Calculations on Sr2AuP (space group P2_1/m) (absolute temperature 600 K) with r2SCAN+rVV10 yield a frequency at 50% cumulative lattice thermal conductivity of 30 cm-1 and a frequency at 90% cumulative lattice thermal conductivity of 126 cm-1.
Calculations on p-type carriers in Cu3AsSe2S2 (space group Fmm2) with r2SCAN + SOC (remark: The undoped crystal's own electrons and holes change the coefficient by 10 μV/K or more up to 10²¹ per cm³ at 300 K, up to 10²¹ at 600 K and up to 10²¹ at 900 K, and the second set's often at heavier doping and lower temperature too. Those values hang on the overlap, and on giving electrons and holes the same relaxation time. r2SCAN can close a real gap) yield a Seebeck coefficient at 600 K and a carrier concentration of 1e+18 cm⁻³ of 44 μV/K, a Seebeck coefficient at 600 K and a carrier concentration of 1e+19 cm⁻³ of 45 μV/K, a Seebeck coefficient at 600 K and a carrier concentration of 1e+20 cm⁻³ of 49 μV/K and a Seebeck coefficient at 600 K and a carrier concentration of 1e+21 cm⁻³ of 65 μV/K.
Calculations on electrons in InAlSe2 (space group I4/mcm) with r2SCAN + SOC (remark: The undoped crystal's own electrons and holes change the coefficient by 10 μV/K or more up to 10²⁰ per cm³ at 300 K, up to 10²⁰ at 600 K and up to 10²⁰ at 900 K, and the second set's often at heavier doping and lower temperature too. Those values, of which some even have their sign reversed, hang on the overlap, and on giving electrons and holes the same relaxation time. r2SCAN can close a real gap. HSE06 gives these bands no gap) yield a Seebeck coefficient at 300 K and a carrier concentration of 1e+18 cm⁻³ of -1 μV/K, a Seebeck coefficient at 300 K and a carrier concentration of 1e+19 cm⁻³ of -1 μV/K, a Seebeck coefficient at 300 K and a carrier concentration of 1e+20 cm⁻³ of -5 μV/K and a Seebeck coefficient at 300 K and a carrier concentration of 1e+21 cm⁻³ of -7 μV/K.
Calculations on ZnGa2Se3S (space group P1) with r2SCAN yield a highest polar LO phonon frequency of 361 cm-1.